Task: estimate the DFT (PBE) result for tungsten trioxide (R-3c) (remark: doubtful).
Answer: mean nearest-neighbour distance 1.917 angstrom, lattice parameter c 13.29 angstrom and mean W-site bond distance (CN = 6) 1.917 angstrom

Task: estimate the DFT (PBEsol) result for Zn4SnSiO8 (I-4) (lattice parameters set to Zn4GeSiO8 values).
Answer: mean nearest-neighbour distance 1.824 angstrom and mean Sn-site bond distance (CN = 4) 1.933 angstrom